Crystal & Space group & Case & Functional & Remark & Lattice thermal conductivity along the most conductive direction at room temperature (BTE, r2SCAN) [W/m-K] & Isotropic average of the lattice thermal conductivity tensor at room temperature without isotopic disorder (phonon Boltzmann equation, r2SCAN meta-GGA) [W/m-K] & Lattice contribution to the thermal conductivity along a at room temperature (Boltzmann transport, r2SCAN functional) [W/m-K] & Lattice contribution to the thermal conductivity along b at room temperature (Boltzmann transport, r2SCAN meta-GGA) [W/m-K] & Lattice thermal conductivity κ$_{L}$ in the c direction at room temperature from the phonon BTE with the r2SCAN functional [W/m-K] \\
\hline
VS & No. 194 & temperature: 300 & r2SCAN+rVV10 & without scattering by spins & 29.93 & 25.51 & 23.14 & 23.14 & 29.93 \\